Calculations on ZrSnS3Te (P3m1) with r2SCAN meta-GGA yield an electronic DOS in a window of about ±0.4 eV centered on the Fermi energy of 0.131 states/eV per atom.

With HSE06 hybrid DFT, we obtain for a substitutional Cd impurity at the Sn site in RuCuSn4 (Fmmm) (1 out of 16) an electronic DOS in a window of about ±0.4 eV centered on the Fermi energy of 0.329 states/eV per atom.

Calculations on a neutral vacancy on the W sublattice (site 1 of 3) in ordered TaW2.5Mo0.5 (Pbam) (32-site supercell) with r2SCAN meta-GGA yield an electronic DOS in a window of about ±0.4 eV centered on the Fermi energy of 0.512 states/eV per atom.

With HSEsol, we obtain for neutral interstitial As in Ga4N2PAs (Cm) (32-site supercell) an electronic DOS in a window of about ±0.4 eV centered on the Fermi energy of 0.133 states/eV per atom.

Calculations on MoPd5Ag2 (I4/mmm) with vdW-DF3-opt1 yield an electronic DOS in a window of about ±0.4 eV centered on the Fermi energy of 0.758 states/eV per atom.

With DFT (PBEsol), we obtain for a neutral N-on-C antisite (site 2 of 3) in Hf8C4N3 (C2/m) (30-site supercell) an electronic DOS in a window of about ±0.4 eV centered on the Fermi energy of 0.231 states/eV per atom.

Calculations on a substitutional Sn impurity at the Ga site (9-fold site) in CaAg6Ga4 (P-6m2) (1 out of 12) with r2SCAN meta-GGA yield an electronic DOS in a window of about ±0.4 eV centered on the Fermi energy of 0.339 states/eV per atom.

Calculations on a substitutional Al impurity at the Ge site (site 1 of 13) in ordered Sn0.5Ge6.5C (Cm) (1 out of 39) with r2SCAN meta-GGA yield an electronic DOS in a window of about ±0.4 eV centered on the Fermi energy of 0.108 states/eV per atom.

Calculations on Ba2SrMgO (P4/mmm) with DFT-LDA yield an electronic DOS in a window of about ±0.4 eV centered on the Fermi energy of 0.749 states/eV per atom.

With r2SCAN meta-GGA, we obtain for Pt6Te7I (Cm) (closely spaced impurity pair) an electronic DOS in a window of about ±0.4 eV centered on the Fermi energy of 0.340 states/eV per atom.

With r2SCAN meta-GGA, we obtain for Ru substituting for Mg in AlB2-type MgB2 (P6/mmm) (1 in 18) an electronic DOS in a window of about ±0.4 eV centered on the Fermi energy of 0.215 states/eV per atom.

Calculations on LaAuSi (P-6m2) with SOGGA yield an electronic DOS in a window of about ±0.4 eV centered on the Fermi energy of 0.698 states/eV per atom.

With r2SCAN+SOC, we obtain for a substitutional vanadium impurity at the Ti site in TiNi4Cu3 (Fmmm) (1 out of 4) an electronic DOS in a window of about ±0.4 eV centered on the Fermi energy of 0.647 states/eV per atom.

Calculations on ordered Hf0.5Zr1.5S3 (C2/m) with vdW-DF3-opt1 yield an electronic DOS in a window of about ±0.4 eV centered on the Fermi energy of 0.410 states/eV per atom.

Calculations on a neutral Sr-on-Ca antisite in SrCa2Ir (Cmcm) (24-site supercell) with DFT (PBEsol) yield an electronic DOS in a window of about ±0.4 eV centered on the Fermi energy of 0.513 states/eV per atom.

Calculations on ZrMnGe (Pnma) with DFT (PBEsol) yield an electronic DOS in a window of about ±0.4 eV centered on the Fermi energy of 0.812 states/eV per atom, a near-EF spin polarization of 7.61 % and a maximum atom-resolved spin moment of 1.861 μ_B.

Calculations on IrNi2AgO6 (R3) with PBEsol+SOC yield an electronic DOS in a window of about ±0.4 eV centered on the Fermi energy of 0.741 states/eV per atom, a maximum atom-resolved spin moment of 0.656 μ_B and a maximum magnitude of the site-projected orbital moment of 0.052 μ_B.

Calculations on Ta2Ru2GaAl (Amm2) with HSE06 hybrid DFT yield an electronic DOS in a window of about ±0.4 eV centered on the Fermi energy of 0.461 states/eV per atom.

With r2SCAN meta-GGA, we obtain for La5PSe4 (I4/mmm) an electronic DOS in a window of about ±0.4 eV centered on the Fermi energy of 0.521 states/eV per atom.

Calculations on a substitutional Pt impurity at the Ir site (4-fold site) in Mg2Ir5AlB2 (P4/mbm) (1 out of 20) with mBEEF yield an electronic DOS in a window of about ±0.4 eV centered on the Fermi energy of 0.262 states/eV per atom.

With vdW-DF-cx, we obtain for Sc4Rh2PtGa (R-3m) an electronic DOS in a window of about ±0.4 eV centered on the Fermi energy of 0.577 states/eV per atom.

Calculations on W substituting for Li in LiZr3 (I4/mmm) (1 in 8) with HSE06 hybrid DFT yield an electronic DOS in a window of about ±0.4 eV centered on the Fermi energy of 0.856 states/eV per atom.

Calculations on cubic double perovskite Ba2YMoO6 with vdW-DF3-opt1 yield an electronic DOS in a window of about ±0.4 eV centered on the Fermi energy of 0.371 states/eV per atom.

With rVV10, we obtain for neutral H at an interstitial site in Ge5Te6 (C2/m) (33-site supercell) an electronic DOS in a window of about ±0.4 eV centered on the Fermi energy of 0.435 states/eV per atom.

With DFT-LDA, we obtain for a substitutional Zn impurity at the Mg site in MgSc2CSn (P2/m) (1 out of 6) an electronic DOS in a window of about ±0.4 eV centered on the Fermi energy of 0.226 states/eV per atom.

Calculations on a neutral C interstitial in MoCr2 (P63/mmc) (36-atom cell) with r2SCAN+rVV10 yield an electronic DOS in a window of about ±0.4 eV centered on the Fermi energy of 1.098 states/eV per atom.

Calculations on a substitutional Pt impurity at the Ag site (site 2 of 3) in Ag5Cu4 (C2/m) (1 out of 20) with HISS yield an electronic DOS in a window of about ±0.4 eV centered on the Fermi energy of 0.236 states/eV per atom.

With r2SCAN+SOC, we obtain for a neutral Al-on-In antisite in Mg9In2Al (P4/mmm) (48-atom cell) an electronic DOS in a window of about ±0.4 eV centered on the Fermi energy of 0.384 states/eV per atom.

Calculations on Ba2NbSnO6 (Fm-3m) with r2SCAN meta-GGA yield an electronic DOS in a window of about ±0.4 eV centered on the Fermi energy of 0.202 states/eV per atom.

Calculations on TaNb2Ag6 (R-3m) with DFT (PBEsol) yield an electronic DOS in a window of about ±0.4 eV centered on the Fermi energy of 0.382 states/eV per atom, a G_VRH of 70.38 GPa, a Hill Young's modulus EH of 184.7 GPa, a highest Γ-point phonon frequency of the simulation cell of 209.9 cm-1, an excess enthalpy over a mechanical mixture of P6/mmm NbAg2 and P6/mmm TaAg2 of -0.324 meV per atom and a VRH Poisson's ratio of 0.312.

With r2SCAN+rVV10, we obtain for Ru substituting for Co in W2RhCo (I4/mmm) (1 in 8) an electronic DOS in a window of about ±0.4 eV centered on the Fermi energy of 0.553 states/eV per atom.

With SCAN+rVV10, we obtain for a substitutional Te impurity at the Pt site in 1T-PtSe2 (P-3m1) (1 out of 9) an electronic DOS in a window of about ±0.4 eV centered on the Fermi energy of 0.118 states/eV per atom.